{"compound": "Pca2₁ ZrO2 with In on 3.12% and Nb on 3.12% of the cation sites", "system": "σ = 0, Zr30InNbO64 SQS (one configuration), monodomain, direction 1 = longest axis, direction 3 = +P defined from the fluorite structure", "method": "r2SCAN+rVV10", "remark": "not checked against measurements", "piezoelectric coefficient e33 [C m⁻²]": -1.69, "piezoelectric coefficient e31 [C m⁻²]": -1.91, "piezoelectric coefficient e32 [C m⁻²]": -1.95, "piezoelectric coefficient e15 [C m⁻²]": -0.28, "piezoelectric coefficient e24 [C m⁻²]": 0.74}
{"compound": "Lu-doped wurtzite AlN with Lu on 8.33% of cation sites", "system": "single-domain (0001) epitaxial film, -1% biaxial strain, alloy modeled by one Al44Lu4N48 SQS", "method": "r2SCAN+rVV10", "remark": "not checked against measurements", "piezoelectric coefficient e33 [C m⁻²]": 1.49, "piezoelectric coefficient e31 [C m⁻²]": -0.69, "piezoelectric coefficient e15 [C m⁻²]": -0.38, "e31,f [C m⁻²]": -1.19}
{"compound": "charge-compensated Mo-doped polar orthorhombic HfO2 (Pca2_1) with Mo on 12.5% and vacancies on 6.25% of the cation sites", "system": "σ = 0, Hf26Mo4O64 SQS (one configuration), monodomain, direction 1 = longest axis, direction 3 = +P defined from the fluorite structure", "method": "r2SCAN+rVV10", "remark": "not checked against measurements; functionals disagree widely", "piezoelectric coefficient e33 [C m⁻²]": -1.87}
{"compound": "Y,Sc-codoped polar orthorhombic (Pca2_1) ZrO2 with Y on 6.25% and Sc on 6.25% of the cation sites and compensating vacancies on 3.12% of the O sites", "system": "σ = 0, Zr28Y2Sc2O62 SQS (one configuration), monodomain, direction 1 = longest axis, direction 3 = +P defined from the fluorite structure", "method": "DFT (r2SCAN)", "remark": "not checked against measurements; a more distorted form of the stress-free polar phase is lower", "piezoelectric coefficient e33 [C m⁻²]": -0.87, "piezoelectric coefficient e31 [C m⁻²]": -0.73, "piezoelectric coefficient e32 [C m⁻²]": -1.55, "piezoelectric coefficient e15 [C m⁻²]": -0.04, "piezoelectric coefficient e24 [C m⁻²]": 0.74}
{"compound": "HfO2 (polar orthorhombic, Pca2_1) with Si on 6.25% of cation sites, dopants filling adjacent cation planes in turn, the planes perpendicular to the orthorhombic c axis of the polar phase", "system": "stress-free Hf30Si2O64 cell, monodomain, 1 = long axis, 3 = polarization direction with fluorite as the nonpolar reference", "method": "DFT (r2SCAN)", "remark": "not checked against measurements", "piezoelectric coefficient e33 [C m⁻²]": -1.39, "piezoelectric coefficient e31 [C m⁻²]": -2.44, "piezoelectric coefficient e32 [C m⁻²]": -1.35, "piezoelectric coefficient e15 [C m⁻²]": -0.42, "piezoelectric coefficient e24 [C m⁻²]": 0.50}
{"compound": "Be/Ti co-substituted wurtzite GaN with cation-site fractions of 8.33% Be and 8.33% Ti", "system": "fully relaxed, single Ga40Be4Ti4N48 SQS, single domain", "method": "r2SCAN+rVV10", "remark": "not checked against measurements", "piezoelectric coefficient e33 [C m⁻²]": 0.78, "piezoelectric coefficient e31 [C m⁻²]": -0.35, "piezoelectric coefficient e15 [C m⁻²]": -0.22, "e31,f [C m⁻²]": -0.57}
{"compound": "Lu-doped wurtzite GaN with Lu on 16.7% of cation sites", "system": "fully relaxed, single Ga40Lu8N48 SQS, single domain", "method": "DFT (r2SCAN)", "remark": "not checked against measurements", "piezoelectric coefficient e33 [C m⁻²]": 1.19, "piezoelectric coefficient e31 [C m⁻²]": -0.48, "piezoelectric coefficient e15 [C m⁻²]": -0.28, "e31,f [C m⁻²]": -0.94}
{"compound": "Y-doped wurtzite GaN with Y on 16.7% of cation sites", "system": "single-domain (0001) epitaxial film, -1% biaxial strain, alloy modeled by one Ga40Y8N48 SQS", "method": "DFT (r2SCAN)", "remark": "not checked against measurements", "piezoelectric coefficient e33 [C m⁻²]": 1.07, "piezoelectric coefficient e31 [C m⁻²]": -0.62, "piezoelectric coefficient e15 [C m⁻²]": -0.40, "e31,f [C m⁻²]": -1.03}
{"compound": "ZrO2:Ge (Pca2₁, Ge on 6.25% of cation sites)", "system": "single-domain (111) epitaxial film at 0% in-plane biaxial strain, single Zr30Ge2O64 SQS, 1 ∥ long axis, 3 ∥ polarization defined relative to the fluorite phase", "method": "DFT (r2SCAN)", "remark": "not checked against measurements", "piezoelectric coefficient e33 [C m⁻²]": -1.84, "piezoelectric coefficient e31 [C m⁻²]": -2.56, "piezoelectric coefficient e32 [C m⁻²]": -2.11, "piezoelectric coefficient e15 [C m⁻²]": -0.48, "piezoelectric coefficient e24 [C m⁻²]": 0.98}
{"compound": "Hf0.25Zr0.75O2:Ge (Pca2₁, Ge on 3.12% of cation sites)", "system": "σ = 0, Zr24Hf7GeO64 SQS (one configuration), monodomain, direction 1 = longest axis, direction 3 = +P defined from the fluorite structure", "method": "DFT (PBEsol)", "remark": "not checked against measurements", "piezoelectric coefficient e33 [C m⁻²]": -1.58, "piezoelectric coefficient e31 [C m⁻²]": -1.82, "piezoelectric coefficient e32 [C m⁻²]": -1.76, "piezoelectric coefficient e15 [C m⁻²]": -0.31, "piezoelectric coefficient e24 [C m⁻²]": 0.82}
{"compound": "Sc-doped wurtzite AlN with Sc on 29.2% of cation sites", "system": "fully relaxed, single Al34Sc14N48 SQS, single domain", "method": "DFT-LDA", "piezoelectric coefficient e33 [C m⁻²]": 2.59, "piezoelectric coefficient e31 [C m⁻²]": -0.80, "piezoelectric coefficient e15 [C m⁻²]": -0.28, "e31,f [C m⁻²]": -2.48}
{"compound": "wurtzite ZnO with La on 4.17% of the cation sites and compensating vacancies on 2.08% of the cation sites", "system": "stress-free, one quasi-random Zn45La2O48 cell, single domain", "method": "hybrid DFT (HSE06)", "remark": "not checked against measurements", "piezoelectric coefficient e33 [C m⁻²]": 1.17, "piezoelectric coefficient e31 [C m⁻²]": -0.50, "piezoelectric coefficient e15 [C m⁻²]": -0.43, "e31,f [C m⁻²]": -1.05}
{"compound": "polar orthorhombic HfO2 (space group 29) with cation-site Gd at 6.25% and compensating O vacancies on 1.56% of the O sublattice", "system": "single-domain (111) epitaxial film at +2% in-plane biaxial strain, single Hf30Gd2O63 SQS, 1 ∥ long axis, 3 ∥ polarization defined relative to the fluorite phase", "method": "DFT-LDA", "remark": "not checked against measurements", "piezoelectric coefficient e33 [C m⁻²]": -1.35, "piezoelectric coefficient e31 [C m⁻²]": -1.69, "piezoelectric coefficient e32 [C m⁻²]": -1.52, "piezoelectric coefficient e15 [C m⁻²]": -0.23, "piezoelectric coefficient e24 [C m⁻²]": 0.74}
{"compound": "polar orthorhombic (Pca21) Hf0.25Zr0.75O2 with Ca on 3.12% of the cation sites and compensating vacancies on 1.56% of the O sites", "system": "stress-free, one quasi-random Zr24Hf7CaO63 cell, single domain, axis 1 the long one and 3 along the polarization as counted from fluorite", "method": "DFT (PBEsol)", "remark": "not checked against measurements", "piezoelectric coefficient e33 [C m⁻²]": -1.34, "piezoelectric coefficient e31 [C m⁻²]": -1.25, "piezoelectric coefficient e32 [C m⁻²]": -1.64, "piezoelectric coefficient e15 [C m⁻²]": -0.20, "piezoelectric coefficient e24 [C m⁻²]": 0.71}
{"compound": "polar orthorhombic Hf0.5Zr0.5O2 (space group 29) with cation-site Al at 6.25% and compensating O vacancies on 1.56% of the O sublattice", "system": "single-domain (111) epitaxial film at +2% in-plane biaxial strain, single Hf15Zr15Al2O63 SQS, 1 ∥ long axis, 3 ∥ polarization defined relative to the fluorite phase", "method": "DFT (r2SCAN)", "remark": "not checked against measurements", "piezoelectric coefficient e33 [C m⁻²]": -1.23, "piezoelectric coefficient e31 [C m⁻²]": -2.10, "piezoelectric coefficient e32 [C m⁻²]": -1.46, "piezoelectric coefficient e15 [C m⁻²]": 0.02, "piezoelectric coefficient e24 [C m⁻²]": 0.89}
{"compound": "Lu-doped wurtzite GaN with Lu on 33.3% of cation sites", "system": "single-domain (0001) epitaxial film, +3% biaxial strain, alloy modeled by one Ga32Lu16N48 SQS", "method": "DFT (PBEsol)", "remark": "not checked against measurements", "piezoelectric coefficient e33 [C m⁻²]": 2.57, "piezoelectric coefficient e31 [C m⁻²]": -0.47, "piezoelectric coefficient e15 [C m⁻²]": -0.11, "e31,f [C m⁻²]": -2.01}
{"compound": "Gd-doped wurtzite Al0.67Sc0.33N with Gd on 4.17% of cation sites", "system": "fully relaxed, single Al30Sc16Gd2N48 SQS, single domain", "method": "DFT-LDA", "remark": "not checked against measurements", "piezoelectric coefficient e33 [C m⁻²]": 2.93, "piezoelectric coefficient e31 [C m⁻²]": -0.82, "piezoelectric coefficient e15 [C m⁻²]": -0.27, "e31,f [C m⁻²]": -3.10}
{"compound": "Mg-doped wurtzite ZnO with Mg on 50% of cation sites", "system": "fully relaxed, single Zn24Mg24O48 SQS, single domain", "method": "r2SCAN+rVV10", "remark": "not checked against measurements", "piezoelectric coefficient e33 [C m⁻²]": 1.54, "piezoelectric coefficient e31 [C m⁻²]": -0.66, "piezoelectric coefficient e15 [C m⁻²]": -0.46, "e31,f [C m⁻²]": -1.57}
{"compound": "Mg/Hf co-substituted wurtzite AlN with cation-site fractions of 25% Mg and 25% Hf", "system": "fully relaxed, single Al24Mg12Hf12N48 SQS, single domain", "method": "hybrid DFT (HSE06)", "remark": "not checked against measurements", "piezoelectric coefficient e33 [C m⁻²]": 3.31, "piezoelectric coefficient e31 [C m⁻²]": -0.72, "piezoelectric coefficient e15 [C m⁻²]": -0.23, "e31,f [C m⁻²]": -3.46}
{"compound": "Zn/Ti co-substituted wurtzite GaN with cation-site fractions of 16.7% Zn and 16.7% Ti", "system": "single-domain (0001) epitaxial film, -2% biaxial strain, alloy modeled by one Ga32Zn8Ti8N48 SQS", "method": "DFT (PBEsol)", "remark": "not checked against measurements", "piezoelectric coefficient e33 [C m⁻²]": 0.57, "piezoelectric coefficient e31 [C m⁻²]": -0.59, "piezoelectric coefficient e15 [C m⁻²]": -0.32, "e31,f [C m⁻²]": -0.79}
{"compound": "polar orthorhombic ZrO2 (space group 29) with cation-site K at 6.25% and compensating O vacancies on 4.69% of the O sublattice", "system": "σ = 0, Zr30K2O61 SQS (one configuration), monodomain, direction 1 = longest axis, direction 3 = +P defined from the fluorite structure", "method": "DFT (r2SCAN)", "remark": "not checked against measurements; a more distorted form of the stress-free polar phase is lower", "piezoelectric coefficient e33 [C m⁻²]": -1.05, "piezoelectric coefficient e31 [C m⁻²]": -1.43, "piezoelectric coefficient e32 [C m⁻²]": -1.84, "piezoelectric coefficient e15 [C m⁻²]": -0.25, "piezoelectric coefficient e24 [C m⁻²]": 0.51}
{"compound": "wurtzite Al0.75Sc0.25N with B on 8.33% of the cation sites", "system": "(0001) film at 0% biaxial strain, one quasi-random Al32Sc12B4N48 cell, single domain", "method": "DFT (PBEsol)", "remark": "not checked against measurements", "piezoelectric coefficient e33 [C m⁻²]": 2.38, "piezoelectric coefficient e31 [C m⁻²]": -0.59, "piezoelectric coefficient e15 [C m⁻²]": -0.27, "e31,f [C m⁻²]": -1.88}
{"compound": "wurtzite AlN:O with 12.5% anion-site substitution and 4.17% of cation sites vacant for charge compensation", "system": "fully relaxed Al46N42O6 supercell, single-domain", "method": "r2SCAN+rVV10", "remark": "not checked against measurements", "piezoelectric coefficient e33 [C m⁻²]": 1.44, "piezoelectric coefficient e31 [C m⁻²]": -0.70, "piezoelectric coefficient e15 [C m⁻²]": -0.32, "e31,f [C m⁻²]": -1.12}
{"compound": "Gd-doped wurtzite GaN with Gd on 33.3% of cation sites", "system": "single-domain (0001) epitaxial film, +2% biaxial strain, alloy modeled by one Ga32Gd16N48 SQS", "method": "DFT (PBEsol)", "remark": "not checked against measurements", "piezoelectric coefficient e33 [C m⁻²]": 2.00, "piezoelectric coefficient e31 [C m⁻²]": -0.53, "piezoelectric coefficient e15 [C m⁻²]": -0.22, "e31,f [C m⁻²]": -1.58}